Simulation summary

Crystal; Space group; Case; Theory; Result
Ba2In13BiTe2; Cmcm; wavelength: 633, thickness: 10; r2SCAN+rVV10; "least plasma energy over polarisations 0.14 eV; ratio of the second-greatest to the greatest of the three principal plasma energies 0.97; reflectance at 633 nm 80 %; plasmonic quality −ε1/ε2 at 633 nm 1.54; lightness L* 91; redness a* 0.00"
TaNbO4; Cmmm; -; r2SCAN+rVV10; "least plasma energy over polarisations 2.97 eV; share of sunlight that a flat surface absorbs 54 %; plasmonic quality −ε1/ε2 at 633 nm 0.53; reflectance at 633 nm 36 %"